Computed values

Rb2K2BeAs2 (rubidium potassium beryllium arsenide) (space group R-3m) by HISS -> volume 36.7 Å³/atom
Mg4GeSe5 (space group I4/m) by HSE06 -> volume 20.9 Å³/atom
Ba2TiSnS6 (barium titanium tin sulfide) (space group R-3) by PET-OMat-S (machine-learned potential) -> volume 24.4 Å³/atom
Ca2CdO3 (space group Immm) by optB88-vdW -> volume 13.6 Å³/atom
Cd5 Mg1 S2 Te4 (space group P3m1), P = 6 GPa by MS-B86bl -> volume 28.5 Å³/atom
Al1 Ga3 N3 Sb1 (space group Cm), -2.4% equibiaxial strain in (001) by r2SCAN -> volume 14.3 Å³/atom
Zn4SeS2Te (space group I-4) by PBEsol -> volume 21.9 Å³/atom
intermetallic MoV (space group Pm-3m) by PET-OMat-S (machine-learned potential) -> volume 14.5 Å³/atom